TaZr2S5Te in #8, -0.5% isotropic strain within the (001) plane by rVV10 => ΔE vs. the undeformed cell 0.463 meV/atom, average of the two in-plane principal stresses (tension taken as positive) -0.645 GPa
Au2V in #63, +3.6% isotropic strain within the (010) plane by DFT-HSE06 (remark: doubtful) => ΔE vs. the undeformed cell 28.23 meV/atom, average of the two in-plane principal stresses (tension taken as positive) 6.933 GPa
lonsdaleite germanium, +4.5% [0001]/[1-100] shear strain by DFT (LDA) => ΔE vs. the undeformed cell 5.578 meV/atom, tangential stress 1.782 GPa
HgCdZn3SeTe4 in #6, uniaxial [010] strain of +3%, laterally clamped by DFT-PBEsol => ΔE vs. the undeformed cell 5.045 meV/atom, applied uniaxial stress (σ > 0 for tension) 2.019 GPa
In3Ni2 in #164, uniaxial [0001] strain of +2.4%, laterally clamped by DFT-r2SCAN (remark: doubtful) => ΔE vs. the undeformed cell 6.056 meV/atom
Zr3Ni4Ge4 in Immm, +2.4% biaxial strain in the (001) plane by SevenNet-l3i5 (machine-learned potential) => ΔE vs. the undeformed cell 14.00 meV/atom, average of the two in-plane principal stresses (tension taken as positive) 5.873 GPa
GaIn5Se6 in #8, +1% isotropic strain within the (001) plane by PET-OMAD-S+D3(BJ) (machine-learned potential) => ΔE vs. the undeformed cell 1.301 meV/atom, average of the two in-plane principal stresses (tension taken as positive) 0.802 GPa
ZnGaSnBi3 in Imm2, +2.25% shear strain between [001] and [100] by SevenNet-l3i5 (machine-learned potential) => ΔE vs. the undeformed cell 0.301 meV/atom, tangential stress 0.132 GPa
PbSiGe6 in #82, -2.25% isotropic strain within the (110) plane by PET-MAD-S 1.6 (machine-learned potential) => ΔE vs. the undeformed cell 9.432 meV/atom, average of the two in-plane principal stresses (tension taken as positive) -2.815 GPa
Cu2SrO2 in #141, +0.5% isotropic strain within the (110) plane by rigid-ion Morse (force field) (remark: doubtful: it relaxed to a cell whose proportions differ from the given one's by over 8%) => ΔE vs. the undeformed cell 0.275 meV/atom, average of the two in-plane principal stresses (tension taken as positive) 0.640 GPa
Bi2O2ClBr, 2D sheet, -1% in-plane biaxial strain by SevenNet-l3i5+D3(BJ) (machine-learned potential) => ΔE vs. the undeformed cell 1.984 meV/atom, mean in-plane stress (σxx + σyy)/2 (negative in compression) -1.294 N/m
Ge6Se5Te in C2/m, -1.5% uniaxial strain along [100] by DFT-PBEsol => ΔE vs. the undeformed cell 1.326 meV/atom, applied uniaxial stress (σ > 0 for tension) -1.187 GPa
Cu2ZnSnS4 in I-42m, +1.5% uniaxial strain along [110] by DFT-PBEsol => ΔE vs. the undeformed cell 1.109 meV/atom, applied uniaxial stress (σ > 0 for tension) 1.290 GPa
AlIn3NAs3 in #156, +1.2% isotropic strain within the (0001) plane by DFT-PBEsol => ΔE vs. the undeformed cell 2.686 meV/atom, average of the two in-plane principal stresses (tension taken as positive) 1.509 GPa
Al5As4Sb in #44, +2.4% isotropic strain within the (001) plane by DFT-PBEsol => ΔE vs. the undeformed cell 8.177 meV/atom, average of the two in-plane principal stresses (tension taken as positive) 2.231 GPa
SnIn3Ag8 in #160, uniaxial strain ∥ [0001]: +2% by PET-OMat-S (machine-learned potential) => ΔE vs. the undeformed cell 1.913 meV/atom, applied uniaxial stress (σ > 0 for tension) 1.443 GPa
CdMgRb2F6 in #225, -2% isotropic strain within the (001) plane by SevenNet-l3i5+D3(BJ) (machine-learned potential) => ΔE vs. the undeformed cell 5.579 meV/atom, average of the two in-plane principal stresses (tension taken as positive) -3.002 GPa
Zr4HfN5 in #139, +0.75% isotropic strain within the (110) plane by PET-OMat-S (machine-learned potential) => ΔE vs. the undeformed cell 2.283 meV/atom, average of the two in-plane principal stresses (tension taken as positive) 3.927 GPa
Li5HCl4 in #139, uniaxial [110] strain of +2%, laterally clamped by DFT-r2SCAN => ΔE vs. the undeformed cell 0.932 meV/atom, applied uniaxial stress (σ > 0 for tension) 1.150 GPa
calcium selenite (CaSeO3) in #14, +1.5% isotropic strain within the (010) plane by DFT-PBEsol => ΔE vs. the undeformed cell 1.790 meV/atom, average of the two in-plane principal stresses (tension taken as positive) 1.612 GPa
ScCuSeTe in #160, uniaxial strain ∥ [11-20]: -3% by DFT-PBEsol => ΔE vs. the undeformed cell 3.017 meV/atom, applied uniaxial stress (σ > 0 for tension) -1.132 GPa
RuCaBa2Se6 in #87, -2.4% isotropic strain within the (001) plane by SevenNet-0 (machine-learned potential) => ΔE vs. the undeformed cell 10.70 meV/atom, average of the two in-plane principal stresses (tension taken as positive) -2.702 GPa
Mg3TeSe2 in #71, +2% isotropic strain within the (010) plane by PET-OMat-S (machine-learned potential) => ΔE vs. the undeformed cell 6.105 meV/atom, average of the two in-plane principal stresses (tension taken as positive) 2.048 GPa
Ta5Ga3 in I4/mcm, +1.6% biaxial strain in the (110) plane by PET-MAD-S 1.6 (machine-learned potential) => ΔE vs. the undeformed cell 8.169 meV/atom, average of the two in-plane principal stresses (tension taken as positive) 4.877 GPa
Ge4SSe3 in #6, uniaxial strain ∥ [010]: +2% by r²SCAN+rVV10 => ΔE vs. the undeformed cell 1.658 meV/atom, applied uniaxial stress (σ > 0 for tension) 1.139 GPa
In2B2PAs3 in #8, +1.5% biaxial strain in (010), no Poisson relaxation by DFT-r2SCAN => ΔE vs. the undeformed cell 5.720 meV/atom, average of the two in-plane principal stresses (tension taken as positive) 3.095 GPa
Pb4STe3 in #123, uniaxial [001] strain of +2%, laterally clamped by optPBE-vdW => ΔE vs. the undeformed cell 4.147 meV/atom, applied uniaxial stress (σ > 0 for tension) 1.892 GPa
TlSe-type InGaSe2 in I4/mcm, +2.4% biaxial strain in the (001) plane by optPBE-vdW => ΔE vs. the undeformed cell 4.544 meV/atom, average of the two in-plane principal stresses (tension taken as positive) 1.142 GPa
La3MgO in #221, uniaxial strain ∥ [001]: -2% by MACE-MPA-0 (machine-learned potential) => ΔE vs. the undeformed cell 2.034 meV/atom, applied uniaxial stress (σ > 0 for tension) -1.219 GPa
Pt2TiS3Se3 in #156, +1.6% biaxial strain in (0001), no Poisson relaxation by r²SCAN+D3(BJ) => ΔE vs. the undeformed cell 6.191 meV/atom, average of the two in-plane principal stresses (tension taken as positive) 3.087 GPa
Ga5PAs4 in #44, -1.5% isotropic strain within the (001) plane by DFT (LDA) => ΔE vs. the undeformed cell 3.983 meV/atom, average of the two in-plane principal stresses (tension taken as positive) -1.974 GPa
VTiN2 in #166, uniaxial strain ∥ [11-20]: +1.2% by GFN1-xTB (tight binding) => ΔE vs. the undeformed cell 1.042 meV/atom, applied uniaxial stress (σ > 0 for tension) 2.804 GPa